With r2SCAN+rVV10 with dielectric-dependent hybrid r2SCAN band edges, we obtain for CuInS2(101) [I-42d] on a ZnSiAs2(101) [I-42d] substrate, fit 2 (remark: this method missed its lab check) a VBM of CuInS2 relative to ZnSiAs2 of -0.36 eV and a CBM of CuInS2 relative to ZnSiAs2 of -0.97 eV.

With r2SCAN+rVV10 with HSE06 band edges, we obtain for NiTiO3(0001) [R-3] on a Ca2Si(100) [Pnma] substrate a VBM of NiTiO3 relative to Ca2Si of -2.60 eV and a CBM of NiTiO3 relative to Ca2Si of 0.89 eV.